Simulation summary

MoTeO<sub>6</sub> (space group Pc) | r2SCAN+U | energy above competing phases: 13 meV/atom
Zn<sub>4</sub>PoSe<sub>3</sub> (space group I-42m) | r²SCAN (remark: with spin-orbit coupling) | energy above competing phases: 34 meV/atom
AuAl (space group P4/nmm) | r²SCAN (remark: with spin-orbit coupling) | energy above competing phases: 36 meV/atom
Zn<sub>2</sub>SnSiN<sub>4</sub> (space group Pna2<sub>1</sub>) | r2SCAN+rVV10 | energy above competing phases: 34 meV/atom | cohesive energy: 4.41 eV/atom